Sc3Se2S (Immm) | HSE (remark: doubtful: it includes the strain energy of another functional's geometry) | formation energy per atom -1.85 eV/atom
Cs2NaAsBr6 (Fm-3m, cubic), neutral Br monovacancy (V_Br), 30-atom supercell, referenced to the pure elements | r²SCAN+rVV10 (remark: doubtful: it includes the strain energy of another functional's geometry) | defect formation enthalpy ΔHf 2.52 eV